{"formula": "GeSi7C7Sn", "sg": "Cm", "case": "neutral Sn-on-Si antisite (site 2 of 7), 48-atom cell", "xc": "PBEsol", "remark": "doubtful: the cell isn't fully relaxed", "average DOS within approximately ±0.4 eV of the Fermi level [states/eV per atom]": 0.079}
{"formula": "In4LaScY2", "sg": "R-3m", "xc": "OFR2", "average DOS within approximately ±0.4 eV of the Fermi level [states/eV per atom]": 0.706}